{"formula": "CaY2Cu", "sg": "P4/mmm", "case": "(110) surface, 12.4 Å film", "xc": "r2SCAN+SOC", "density of states within about 0.2 eV of the Fermi level [states/eV per atom]": 0.905}
{"formula": "monoclinic WSnS2Se2", "sg": "Cm, #8", "xc": "r2SCAN+SOC", "density of states within about 0.2 eV of the Fermi level [states/eV per atom]": 0.319}
{"formula": "tetragonal Pd2Al (100) surface", "sg": "I4/mmm, #139", "case": "13.2-Å-thick slab", "xc": "r2SCAN-L", "remark": "doubtful", "density of states within about 0.2 eV of the Fermi level [states/eV per atom]": 0.398}
{"formula": "Y2CoAg", "sg": "P4/mmm", "case": "(110) surface, 4.7 Å film", "xc": "PBEsol", "density of states within about 0.2 eV of the Fermi level [states/eV per atom]": 1.211, "spin polarisation near the Fermi level [%]": -17.90, "largest spin moment on one atom [μB]": 0.515}
{"formula": "monoclinic CrTi2Te4 (110) surface", "sg": "C2/m, #12", "case": "10.8-Å-thick slab", "xc": "r²SCAN", "remark": "doubtful", "density of states within about 0.2 eV of the Fermi level [states/eV per atom]": 0.526, "spin polarisation near the Fermi level [%]": 28.62, "largest spin moment on one atom [μB]": 3.700}
{"formula": "monoclinic Sr2Pt2Al3 (001) surface", "sg": "C2/m, #12", "case": "12.9-Å-thick slab", "xc": "PBEsol", "remark": "doubtful", "density of states within about 0.2 eV of the Fermi level [states/eV per atom]": 0.419}
{"formula": "rhombohedral FeCo3Ni3 (11-20) surface", "sg": "R3m, #160", "case": "4.9-Å-thick slab", "xc": "PBEsol", "density of states within about 0.2 eV of the Fermi level [states/eV per atom]": 1.279, "spin polarisation near the Fermi level [%]": -73.45, "largest spin moment on one atom [μB]": 2.940}
{"formula": "Au4Cu5Zn", "sg": "C2/m", "xc": "BEEF-vdW", "density of states within about 0.2 eV of the Fermi level [states/eV per atom]": 0.279}
{"formula": "Co5Ga4Al", "sg": "P4/mmm", "case": "(110) surface, 6.0 Å film", "xc": "HSEsol", "density of states within about 0.2 eV of the Fermi level [states/eV per atom]": 0.411}
{"formula": "tetragonal SrCrNiP2", "sg": "I-4m2, #119", "xc": "PBEsol", "density of states within about 0.2 eV of the Fermi level [states/eV per atom]": 0.619, "shear modulus (Hill average) [GPa]": 53.92, "Young's modulus (Hill average) [GPa]": 134.8, "elastic constant C11 [GPa]": 204.8, "elastic constant C12 [GPa]": 63.86, "elastic constant C13 [GPa]": 58.76}
{"formula": "monoclinic Sc3In2Te6 (110) surface", "sg": "C2/m, #12", "case": "17.8-Å-thick slab", "xc": "r²SCAN", "density of states within about 0.2 eV of the Fermi level [states/eV per atom]": 0.235}
{"formula": "monoclinic Hf2ZnSi (100) surface", "sg": "P21/m, #11", "case": "9.9-Å-thick slab", "xc": "HSE06", "density of states within about 0.2 eV of the Fermi level [states/eV per atom]": 0.586}
{"formula": "tetragonal WRhPt (110) surface", "sg": "I4mm, #107", "case": "3.9-Å-thick slab", "xc": "LDA", "remark": "doubtful", "density of states within about 0.2 eV of the Fermi level [states/eV per atom]": 0.986}
{"formula": "Sr2PdIn2Sn4", "sg": "I4/mmm", "case": "(101) surface, 5.7 Å film", "xc": "r2SCAN+D3(BJ)-ATM", "density of states within about 0.2 eV of the Fermi level [states/eV per atom]": 0.340}
{"formula": "tetragonal Ni7Ge2Si (100) surface", "sg": "I4/mmm, #139", "case": "7.2-Å-thick slab", "xc": "r²SCAN", "density of states within about 0.2 eV of the Fermi level [states/eV per atom]": 0.716}
{"formula": "B2 LiTl (110) surface", "case": "16.9-Å-thick slab", "xc": "r²SCAN", "density of states within about 0.2 eV of the Fermi level [states/eV per atom]": 0.324}